Calculations on a neutral Mn vacancy in a sheet of CrMnSe4 (36-atom cell) with DFT-LDA yield an electronic density of states near the Fermi level (within about 0.4 eV) of 0.644 states/eV per atom, an electron spin polarization in an energy window around EF of 48.04 %, a net spin magnetization integrated over the cell of 24.52 μB and a maximum atom-resolved spin moment of 2.783 μB.

Calculations on Sb(Bi) in tetragonal Pd6CuBi [P4/mmm, #123] (1 in 4) with r2SCAN+SOC yield an electronic density of states near the Fermi level (within about 0.4 eV) of 0.846 states/eV per atom.

With r2SCAN+SOC, we obtain for Ga(Cu) in NiAs-type SnCu (1 in 16) (remark: doubtful) an electronic density of states near the Fermi level (within about 0.4 eV) of 0.316 states/eV per atom.

Calculations on monoclinic Ni3Pd3C2 [C2, #5] with AM05 yield an electronic density of states near the Fermi level (within about 0.4 eV) of 0.525 states/eV per atom.